Simulation summary

r2SCAN gives an O atom (bonded to 2 Ga; 3.01 Å from the defect) at an O vacancy holding one H (charge +1; as H on metal; the missing O was bonded to 4 Ga; nearest metals Ga at 1.8 Å, Ga at 2.1 Å, Ga at 2.2 Å, Ga at 2.3 Å and Ga at 3.4 Å) in Ga2O3 in the amorphous state (remark: not checked against measurements; a learned potential made the glass; without the cell's charged background, about 0.2 eV higher per unit of positive charge; with the core hole its sign may differ) an initial-state chemical shift of the O 1s binding energy from its mean in the defect-free film of -0.48 eV and an O 1s BE shift (initial state only, same atom, defective minus pristine) of -0.01 eV.
r2SCAN predicts that an O atom (bonded to 4 In; 2.79 Å from the defect) at interstitial H (charge -1; as H on metal; nearest metals In at 1.9 Å, In at 2.0 Å, Ga at 2.8 Å, Ga at 3.2 Å and In at 3.4 Å) in amorphous In-Ga mixed oxide with a molar In-to-Ga ratio of 3:1 (remark: not checked against measurements; a learned potential made the glass; usually not the lowest form at this charge; without the cell's charged background, about 0.2 eV higher per unit of positive charge; with the core hole its sign may differ) has an initial-state chemical shift of the O 1s binding energy from its mean in the defect-free film of -0.03 eV and an O 1s BE shift (initial state only, same atom, defective minus pristine) of -0.27 eV.